Computed values

bixbyite Sc2O3(111); r²SCAN; ionization potential 6.37 eV
KInO2(10-14) [#166]; r²SCAN+rVV10; ionization potential 4.56 eV
Ga2Te3(010) [#9]; r²SCAN+rVV10; ionization potential 5.09 eV
LuGa(BO3)2 [R-3], (10-14) surface; r²SCAN; ionization potential 7.04 eV
Mg2Si2AsP3(30-1) [#5]; r²SCAN; ionization potential 5.45 eV
cubic K2LiAlF6 [Fm-3m], (111) surface; r²SCAN; ionization potential 6.93 eV
Sc2TiO5 [Cmc21], (110) surface; r²SCAN; ionization potential 6.41 eV
NaSbF6(100) [#225]; r²SCAN; ionization potential 10.42 eV
SbSiTe3(0001) [#148]; r²SCAN+D4; ionization potential 4.95 eV
antiperovskite Ca3BiN(110); r²SCAN; ionization potential 1.99 eV
MgInCl3(10-10) [#194]; r²SCAN+rVV10; ionization potential 6.81 eV
AuInTe2(001) [#121]; r²SCAN+rVV10; ionization potential 5.80 eV